crystal	symmetry	system	functional	remark	ω$_{max}$(Γ) [1/cm]
trigonal ordered HgS$_{0.5}$Se$_{0.5}$	P3m1, #156	under biaxial strain of +2.4% in the (0001) plane	PBEsol	without LO-TO splitting	235
WHfTe$_4$	-	isolated sheet, biaxially strained in plane by +1.5%	PBE	without LO-TO splitting	195
monoclinic LuScSi$_2$O$_7$	C2, #5	-	SevenNet-l3i5 (machine-learned potential)	without LO-TO splitting	1065
Heusler Ni$_2$MnSn	Fm$\bar{3}$m, #225	-	CHGNet 0.3.0 (machine-learned potential)	without LO-TO splitting	137
trigonal BeZnO$_2$	P3m1, #156	under biaxial strain of +1.5% in the (0001) plane, other dimensions fixed	PBE	without LO-TO splitting	803
SnZnO2	P3m1	-	MACE-MPA-0+D3(BJ) (machine-learned potential)	without LO-TO splitting	554
trigonal Si$_3$Ge$_2$Sn	P3m1, #156	under biaxial strain of +3.6% in the (0001) plane	PBEsol	without LO-TO splitting	400
monoclinic Sc$_2$GaAlO$_6$	Cm, #8	-	SevenNet-0 (machine-learned potential)	without LO-TO splitting	756
tetragonal Co$_2$Cu	I4/mmm, #139	-	PBE	without LO-TO splitting	260
rhombohedral Co$_2$PtNi$_2$	R$\bar{3}$m, #166	-	EAM (force field)	without LO-TO splitting	301
cubic FeCoTi$_4$O$_8$	F$\bar{4}$3m, #216	-	PET-OMat-S (machine-learned potential)	without LO-TO splitting	587
molybdenum(IV) selenide (MoSe$_2$)	-	isolated sheet, -0.5% uniaxial strain along the shortest lattice vector	PBEsol	without LO-TO splitting	356
MnFe3	R-3m	-	MEAM (force field)	without LO-TO splitting	277
hexagonal K$_6$CO	P$\bar{6}$m2, #187	-	MACE-MPA-0 (machine-learned potential)	without LO-TO splitting	272
tetragonal Cu$_2$ZnZrS$_4$	I$\bar{4}$2m, #121	-	PET-OMAD-S (machine-learned potential)	without LO-TO splitting	372
cubic MgAg	Pm$\bar{3}$m, #221	using the YAg cell parameters	PET-OMat-S (machine-learned potential)	without LO-TO splitting	91